r2SCAN meta-GGA predicts that YThB2N2 (space group Amm2) has a ρ_calc of 8.08 g/cc, an energy above the lowest-energy combination of other phases of 31 meV/atom, a crystal binding energy relative to isolated atoms of 6.72 eV atom⁻¹ and a total density of states (TDOS) at EF of 0.17 per eV per atom.
r2SCAN meta-GGA predicts that double perovskite Ba2YNbO6 has a ρ_calc of 6.06 g/cc, an energy above the lowest-energy combination of other phases of -68 meV/atom and a crystal binding energy relative to isolated atoms of 6.56 eV atom⁻¹. Experimentally, Ba2YNbO6 (Fm-3m) has a density of 6.11 g/cm³.
r2SCAN meta-GGA gives Rb2ScInO4 (space group I-4) a ρ_calc of 4.25 g/cc, an energy above the lowest-energy combination of other phases of 43 meV/atom and a crystal binding energy relative to isolated atoms of 4.70 eV atom⁻¹.
r2SCAN meta-GGA gives YNi4In (space group F-43m) a ρ_calc of 8.54 g/cc, an energy above the lowest-energy combination of other phases of -19 meV/atom, a crystal binding energy relative to isolated atoms of 4.54 eV atom⁻¹ and a total density of states (TDOS) at EF of 0.67 per eV per atom.